Task: estimate the sX-LDA result for In₂GeS (space group I4̄2d).
Answer: calculated Eg 0.19 eV

Q: What does GW (G0W0@HSE06) give for a neutral oxygen vacancy (V_{O}) in laurionite-type BaHOCl (cell size N_atoms = 32)?
A: The calculated largest eigenvalue gap in the neighborhood of the Fermi level is 7.150 eV and the calculated E_gap (HOMO-LUMO) is 7.150 eV.

Q: What does r2SCAN give for RuRh₃ (space group I4/mmm)?
A: The atomic volume is 13.7 Å³ per atom.

Task: estimate the PET-OMat-S (machine-learned potential) result for the (100) surface of Zr3TiN4 (space group I4/mmm) (9.0 Å film).
Answer: γ_surf 1.10 J/m^2

Q: What does PBEsol give for Ag3Al5 (space group P4mm)?
A: The DOS near EF (about ±0.4 eV) is 0.314 states/eV per atom.

Q: What does HSE06+D3(BJ) give for a neutral Ta-on-Sn antisite in TaSn2Pt2Se10 (space group P-3m1) (45-atom cell)?
A: The DOS near EF (about ±0.4 eV) is 0.177 states/eV per atom.

Q: What does PBEsol give for substitutional indium on the mercury site (In_{Hg}) (next to 1 S and 3 Se) in Hg₃SSe₂ (space group Cm) (1 out of 18)?
A: The substitution energy E_sub is -0.46 eV.

Task: estimate the HSE06 result for a neutral lanthanum antisite on the indium site (La_{In}) in LaInF₆ (space group Fm3̄m) (32-site supercell, all Δμ = 0 relative to the elemental phases) (remark: doubtful: it includes the strain energy of another functional's geometry).
Answer: defect formation enthalpy ΔHf -5.05 eV

Task: estimate the HSE06+D3 result for a 2D slab of ZrSn₂Se₆ (space group P3̄1m) (2-layer stack).
Answer: avg. NN distance rNN 2.695 angstrom, geometric thickness (center to center of the outermost atoms) 9.589 angstrom and mean interlayer distance 6.458 angstrom

Task: estimate the HSE06 result for Sr₂IrNiO₆ (100) (space group I4/m) (10.9 Å slab).
Answer: ionization potential (IP) 5.12 eV

Q: What does HSE06 give for Na₂CdSnBr₆ (space group R3)?
A: The calculated largest eigenvalue gap in the neighborhood of the Fermi level is 2.994 eV and the calculated E_gap (HOMO-LUMO) is 2.994 eV.

Q: What does PET-OMat-S+D3(BJ) (machine-learned potential) give for Sb4SeSTe4 (space group Pm)?
A: The shear modulus (VRH average) is 19.44 GPa, the isotropic Young's modulus in the Voigt–Reuss–Hill (VRH) scheme is 49.35 GPa, the maximum zone-centre vibrational frequency of the computational cell is 213.8 1/cm, the excess enthalpy over a mechanical mixture of P2/m Sb₂SeTe₂ and P2/m Sb₂STe₂ is -0.464 meV per atom and the Poisson's ratio (Voigt–Reuss–Hill average) is 0.269.